First-principles data

At the MACE-MPA-0 (machine-learned potential) level, CsOs2O6 (space group Fd-3m) (at 12 GPa) shows a volume of 13.9 Å³/atom.